First-principles data

Within PBEsol, the band of the bend of SiH bonded to three Si (6 modes per cell) at the reacting site before the step N-H* + HfCl4 → N-HfCl3* + HCl on NH₂/H-terminated Si(100)-(2×1) (one of each per dimer, all NH₂ on the same side of the dimer row) (slab model with a cell area of 1.2 nm²) (remark: not checked against measurements; rough, from few k-points) is found to have an infrared band strength per cell, summed over the two in-plane axes of 1700 km/mol.